1. a-Si3N4 with 4.3 NH2/nm² and 4.3 NH/nm², bis(ethylbenzene)molybdenum adsorbed on a full inhibitor layer of acetic acid (bound by AcOH + NH2* → C2H3O2* + NH3; 4.3 per nm²), less one molecule per cell,, A = 1.16 nm² per cell: r²SCAN+rVV10 (remark: not checked against measurements; one patch of a glass that a learned potential made; the slab has a lower form) molecular adsorption energy (negative if bound) -1.07 eV